Calculated properties

CuGaAl in R-3m | RPBE (remark: doubtful: it includes the strain energy of another functional's geometry) | formation energy: 0.0 eV atom⁻¹
CGe4Si7 in Cm | PBEsol | lowest optical-branch frequency at the BZ center (negative for an imaginary mode): 60.69 cm-1
Ca2CdNiO6 in P4/mmm | BLYP (remark: doubtful: it includes the strain energy of another functional's geometry) | formation energy: -1.4 eV atom⁻¹
In4Al2As5Sb in Cm | PET-OMAD-S (machine-learned potential) | shear modulus (VRH average): 26.31 GPa | Hill Young's modulus E_H: 68.05 GPa | ν_VRH: 0.293 | theoretical Vickers hardness (H_v, empirical model): 3.973 GPa | longitudinal wave velocity of the polycrystalline aggregate: 4.194 km/s | shear sound speed (polycrystalline): 2.268 km/s
GeO in Pnma | rSCAN | conduction-band effective mass: 0.55 mₑ
SbNb2AsO10 in Pm, under biaxial strain of +3.6% in the (001) plane | BLYP | N(E) within ~0.4 eV of E_F: 0.111 states/eV per atom
Ti8CN3 in C222, under 4 GPa pressure | PBE | N(E) within ~0.4 eV of E_F: 0.504 states/eV per atom
GeSi2N4 in Pm | GFN1-xTB (tight binding) | average volume per atom: 12 Å^3/atom
LiLaSn2O6 in Pmm2 | PBE (remark: doubtful) | hole effective mass (harmonic mean over directions): 1.676 mₑ
SnCdSeTe, ultrathin sheet | LDA | calculated energy band gap: 0.0 eV
BaCaNb2O6 in P4/mmm, under biaxial strain of -0.75% in the (110) plane | PBEsol | average volume per atom: 13 Å^3/atom
Al3PAs2 in Imm2 | PET-OMat-S (machine-learned potential) | average volume per atom: 23 Å^3/atom
Ni3Sn2Sb2 in Cm, under biaxial strain of -2.4% in the (001) plane | PET-OMat-S (machine-learned potential) | elastic strain energy: 10.23 meV atom⁻¹ | avg. in-plane stress (+ = tension): -3.858 GPa
Hf3ZrN4 in I4/mmm, +2.4% biaxial strain in the (110) plane | PET-OMat-S (machine-learned potential) | average volume per atom: 12 Å^3/atom
CdZn2O3 in Cm, +0.75% [100] uniaxial strain | PBE | maximum first-shell O–neighbour separation r_max: 2.230 Å | mean ε_trans: -0.280 %
TaAg3 in Pm-3m, +1.5% uniaxial strain along [111] | EAM (force field) | average volume per atom: 17 Å^3/atom